First-principles data

## V5S8 (space group C2/m), (001) surface
r²SCAN results
r2SCAN molecular adsorption energy of H2O: -0.54 eV

## tetragonal ordered Cd0.5Zn0.5Te (001) surface (space group P-4m2)
r²SCAN results
surface energy per unit area: 0.36 J m⁻²

## orthorhombic Hf2O6Sn (space group Pbcn)
r²SCAN results
K0: 194 GPa

## Be4Te3Se (space group I-42m)
r²SCAN results
heat of formation: -0.56 eV atom⁻¹